[HISS] monoclinic HfO₂, Re_Hf center, total magnetic moment 3 μB for q = -2 and 2 μB for q = -3, metastable configuration at q = -3 (remark: one charge is never the lowest (negative U); the spin is unsure; such values missed their lab check): vertical photoionization energy for electron emission from charge state -3 = 1.18 eV